At the one-shot HSE06 on r²SCAN+rVV10 orbitals and geometries level, an unsupported 8-cation-layer ZrO₂ (110) slab cleaved from the monoclinic P21/c phase (1 × (O → 2 Cl) per face per cell, cell area 39 Å²) (remark: this method missed its lab check; the k-mesh can miss a band edge) shows a bulk-referenced ionization potential (average of the two surfaces) of 9.53 eV.
At the HSE06 on r²SCAN+rVV10 geometries level, a free-standing (010) slab of antipolar orthorhombic (Pbca) Hf₀.₅Zr₀.₅O₂ with 4 cation layers (pristine surface, alternating planes of hafnium and zirconium, indexed using lattice parameters 10.0, 5.2 and 5.1 Å) (remark: not checked against measurements; the k-mesh can miss a band edge) shows a mean ionization potential (IP) of the top and bottom surfaces of 8.92 eV, a depth of the conduction band minimum below the vacuum level, averaged over both faces of 4.13 eV and a calculated band-gap energy (counting any surface states) of 4.79 eV.
According to one-shot HSE06 on r²SCAN+rVV10 orbitals and geometries, a freestanding (111)-oriented nonpolar Pbcn HfO₂ thin film with a thickness of 5 cation layers (Miller indices referred to a 4.9 × 5.7 × 5.2 Å cell, under +3% biaxial strain, clean surfaces) (remark: this method missed its lab check; the k-mesh can miss a band edge) has a bulk-referenced ionization potential (average of the two surfaces) of 8.34 eV.